| Formula | Case | Theory | Remark | N_broken (slab bonds, final) |
|---|---|---|---|---|
| graphite(0001) | one impact of a neutral 48 eV Ar atom, incident along the normal, on a line that passes 0.08 Å from C at the top and 1.36 Å from C at the top, slab at 0 K | r2SCAN molecular dynamics | not checked against measurements; one trajectory, not a mean | 0.00 |
| Br/Si(100)-(2×1) (two Br per dimer, one on each atom) | one impact of a neutral 25 eV H atom, incident along the normal, on a line that passes 0.93 Å from Br 2.1 Å above the top and 0.70 Å from Si at the top, slab at 0 K | r2SCAN molecular dynamics | not checked against measurements; the slab is thin for this impact; one trajectory, not a mean | 0.00 |